First-principles data

Q: What does r2SCAN+rVV10 give for a Cl atom (bonded to B, and to 2 Hf of the surface; one of 2 alike) of intact adsorbed BCl3 on bare (001) surface of monoclinic HfO2 (areal coverage of 0.95 per square nanometer) (remark: the surface is metastable, as it has a lower form; at best metastable, as a reacted form is lower; a bond of the surface opens)?
A: The bond length Cl-B is 1.97 Å, the shortest bond length Cl-Hf (to the surface) is 2.72 Å, the longest bond length Cl-Hf (to the surface) is 3.09 Å and the height above the adsorbate-free surface's top heavy atom is 1.2 Å.